Simulation summary

[LC-ωPBE] Mg8N4H3F (R-3m): calculated bandgap = 6.76 eV
[WC] Sn4Cu (Ccce): calculated bandgap = 0.00 eV